{"compound": "LaSc3(BO3)4", "space_group": "C2/c", "method": "r2SCAN", "NN B–O separation [Å]": 1.37, "NN Sc–O separation [Å]": 2.04, "NN La–O separation [Å]": 2.46}